Simulation summary

A surface Hf atom (bonded to 6 O, and to F of the adsorbate; 1.0 Å below the adsorbate-free surface's top heavy atom; Hf-O 2.00 to 2.36 Å, Hf-adsorbate F 1.97 Å) beside reacted NF3 (split into NO (with O from the slab, on O) and 3 × F (on Hf)) on hydroxyl-covered monoclinic HfO2(001) with a bridging OH density of 7.6 × 10¹⁴ cm⁻² (areal coverage of 0.95 per square nanometer) was studied in PBEsol ΔSCF on r2SCAN+rVV10 geometries (remark: its lab check passed, but had no case like this; other products may be lower; less sure for a transition metal in a compound), where its core-level Hf 4f7/2 binding-energy shift (relative to the substrate's own line) equals -0.11 eV.